Simulation summary

| Formula | Space group | Theory | Result |
|---|---|---|---|
| ordered In0.5Ga0.5F3 | No. 148 | r2SCAN shifted to the HSE06 gap | direct optical absorption onset E_onset at 1 μm⁻¹ 7.29 eV; calculated excess of the optical onset over the energy gap 0.31 eV; direct optical absorption onset E_onset at 10 μm⁻¹ 7.74 eV; direct absorption coefficient at 589 nm 0.00 per μm; limiting efficiency of a 0.5-micrometre-thick solar cell based on the direct absorption spectrum 0.0 % |
| CrPS | No. 198 | r2SCAN meta-GGA | width of the fully spin-polarized energy window below the VBM 0.06 eV; opposite-spin conduction band edge above the CBM 0.07 eV |
| RbFeSi3O8 | P-1 | HSE06 hybrid DFT | calculated VBM–CBM gap 4.9 eV |
| Ag2GeP2 | No. 122 | r2SCAN meta-GGA | mean atomic volume 19 Å^3/atom |
| Ag3TeSe3Br | R3m | r2SCAN+rVV10 | m* of holes parallel to the (001) plane 0.95 mₑ; mh* (∥ c) 0.81 mₑ |
| C26H22Br2N2O4 | P-1 | r2SCAN+rVV10 | energy above the convex hull 229 meV atom⁻¹; cohesion energy 5.09 eV atom⁻¹; ρ 1.75 g/cm3 |
| cobalt rhodium titanium oxide CoRh2TiO6 | No. 146 | HSE06 hybrid DFT | calculated VBM–CBM gap 2.8 eV |
| Ba6O3NF2 | No. 12 | r2SCAN meta-GGA | elastic modulus c46 7.1 GPa |